Formula; System; Functional; Remark; Result
non-crystalline Ga-Zn oxide of metal composition Ga:Zn = 2:1; "O atom (bonded to 2 Ga and 1 Zn; 3.10 Å from the defect) at an O vacancy holding two H (charge +2; as one H on metal and a hydroxyl; the missing O was bonded to 2 Ga and 2 Zn; nearest metals Ga at 1.9 Å, Zn at 1.9 Å, Ga at 2.4 Å, Zn at 2.5 Å and Zn at 3.3 Å)"; LAK on r2SCAN geometries; "such values missed their lab check; a learned potential made the glass"; quadrupole coupling C_Q of ¹⁷O 4.87 MHz
non-crystalline In-Ga oxide of metal composition In:Ga = 1:5; "O atom (bonded to 2 In and 1 Ga; 3.97 Å from the defect) at an O vacancy holding one H (charge -1; as H on metal; the missing O was bonded to 1 In and 2 Ga; nearest metals In at 1.9 Å, Ga at 2.0 Å, Ga at 2.8 Å, Ga at 3.5 Å and Ga at 3.6 Å)"; LAK on r2SCAN geometries; "such values missed their lab check; a learned potential made the glass; it may ionize in a larger cell; metals trap two of the electrons, and in HSE06 such forms are almost never as stable as charge +1"; quadrupole coupling C_Q of ¹⁷O 5.31 MHz
amorphous Ga-Zn oxide (Ga:Zn = 1:5); "O atom (bonded to 2 Ga and 1 Zn; 2.72 Å from the defect) at an O vacancy holding one H (charge -1; as H on metal; the missing O was bonded to 2 Ga and 1 Zn; nearest metals Ga at 1.4 Å, Ga at 1.6 Å, Zn at 1.7 Å, Zn at 3.2 Å and Zn at 3.3 Å)"; HSE06 on r2SCAN geometries; "such values missed their lab check; a learned potential made the glass; it may ionize in a larger cell; metals trap two of the electrons, and in HSE06 such forms are almost never as stable as charge +1"; quadrupole coupling C_Q of ¹⁷O 5.20 MHz
amorphous oxide with a metal composition of In:Ga:Zn = 1:2:1; "O atom (bonded to 3 Ga; 2.72 Å from the defect) at an O vacancy holding two H (charge 0; as two H on metals; the missing O was bonded to 2 Ga and 1 Zn; nearest metals Ga at 1.7 Å, Zn at 2.6 Å, Ga at 2.6 Å, Ga at 3.1 Å and Ga at 3.1 Å)"; LAK on r2SCAN geometries; "such values missed their lab check; a learned potential made the glass; includes a lasting rearrangement of the glass"; quadrupole coupling C_Q of ¹⁷O 5.40 MHz
non-crystalline In-Zn oxide of metal composition In:Zn = 2:1; "O atom (bonded to 3 In and 1 Zn; 3.54 Å from the defect) at interstitial H (charge -1; as a hydroxyl; nearest metals Zn at 2.4 Å, Zn at 2.5 Å, In at 2.7 Å, In at 2.8 Å and In at 3.0 Å)"; r²SCAN; "such values missed their lab check; a learned potential made the glass; metals trap two of the electrons, and in HSE06 such forms are almost never as stable as charge +1; includes a lasting rearrangement of the glass"; "quadrupole coupling C_Q of ¹⁷O -2.45 MHz; field-gradient asymmetry η 0.75"
amorphous oxide with a metal composition of In:Ga:Zn = 3:2:1; O atom (bonded to 3 In and 1 Zn at 1.96 to 2.25 Å), quenched, defect-free, sample ID 6; r²SCAN; "such values missed their lab check; a learned potential made the glass"; "quadrupole coupling C_Q of ¹⁷O 2.71 MHz; field-gradient asymmetry η 0.65"
amorphous In-Zn oxide (In:Zn = 5:1); "O atom (bonded to 3 In and 1 Zn; to 4 In without the defect; 2.57 Å from the defect) at interstitial H (charge -1; as H on metal; nearest metals In at 1.8 Å, In at 2.3 Å, In at 2.5 Å, In at 3.1 Å and In at 3.1 Å)"; r²SCAN; "such values missed their lab check; a learned potential made the glass; usually not the lowest form at this charge; includes a lasting rearrangement of the glass; the sign means little, as η is near 1"; "quadrupole coupling C_Q of ¹⁷O 3.35 MHz; field-gradient asymmetry η 0.97"
non-crystalline Ga-Zn oxide of metal composition Ga:Zn = 5:1; O atom (bonded to 3 Ga at 1.84 to 1.99 Å) (the higher in coupling of 2 such), quenched, defect-free, sample ID 5; HSE06 on r2SCAN geometries; "such values missed their lab check; a learned potential made the glass; the sign means little, as η is near 1"; quadrupole coupling C_Q of ¹⁷O 4.35 MHz
amorphous In-Ga-Zn oxide (In:Ga:Zn = 1:4:1); "O atom (bonded to 1 In and 3 Ga; 2.94 Å from the defect) at an O vacancy (charge 0; the missing O was bonded to 3 Ga and 1 Zn; nearest metals Ga at 1.4 Å, Ga at 1.8 Å, Ga at 2.4 Å, Zn at 2.5 Å and Ga at 3.7 Å)"; LAK on r2SCAN geometries; "such values missed their lab check; a learned potential made the glass"; quadrupole coupling C_Q of ¹⁷O 2.65 MHz
amorphous oxide with a metal composition of In:Ga:Zn = 2:1:3; "O atom (bonded to 2 Ga and 1 Zn; 3.36 Å from the defect) at interstitial H (charge -1; as a hydroxyl; nearest metals Zn at 2.3 Å, Zn at 2.3 Å, Zn at 2.5 Å, Zn at 2.6 Å and Zn at 2.8 Å)"; HSE06 on r2SCAN geometries; "such values missed their lab check; a learned potential made the glass; metals trap two of the electrons, and in HSE06 such forms are almost never as stable as charge +1; includes a lasting rearrangement of the glass"; quadrupole coupling C_Q of ¹⁷O 5.09 MHz
non-crystalline In-Ga oxide of metal composition In:Ga = 3:1; O atom (bonded to 3 In and 1 Ga at 2.03 to 2.40 Å), quenched, defect-free, sample ID 5; HSE06 on r2SCAN geometries; "such values missed their lab check; a learned potential made the glass"; quadrupole coupling C_Q of ¹⁷O -3.16 MHz
non-crystalline In-Zn oxide of metal composition In:Zn = 1:5; "O atom (bonded to 2 In and 2 Zn; 3.34 Å from the defect) at interstitial H (charge +1; as a hydroxyl; nearest metals Zn at 2.2 Å, Zn at 2.4 Å, Zn at 2.5 Å, Zn at 2.6 Å and Zn at 3.0 Å)"; HSE06 on r2SCAN geometries; "such values missed their lab check; a learned potential made the glass; includes a lasting rearrangement of the glass"; quadrupole coupling C_Q of ¹⁷O -2.48 MHz